Simulation summary

Calculations on orthorhombic CaCuS₃Y [Cmcm, orthorhombic] with HSE06 yield a magnetic moment of 0.00 Bohr magnetons per atom.

Calculations on rhombohedral As₂Eu₃O₆ [R-3m, rhombohedral] with r2SCAN yield a magnetic moment of 1.91 Bohr magnetons per atom.

With r²SCANh, we obtain for monoclinic Ba₂NbO₆Pr [P2₁/c, monoclinic] (remark: 4f moments left out) a magnetic moment of 0.00 Bohr magnetons per atom.

Calculations on Li2CuN [P6/mmm] with r2SCAN yield a magnetic moment of 0.00 Bohr magnetons per atom.